DFT results

[r²SCAN+rVV10] bare (110) face of GaAs, surface Ga atom (bonded to 3 As, and to N of the adsorbate; 0.1 Å below the adsorbate-free surface's top heavy atom) beside the adsorbed product of the step SiMe3(NMe2) → SiMe3* + NMe2*, adsorption density 0.74 nm⁻² (remark: the product may have lower forms): shortest bond length Ga-As = 2.44 Å, longest bond length Ga-As = 2.54 Å, bond length Ga-N (to the adsorbate) = 1.87 Å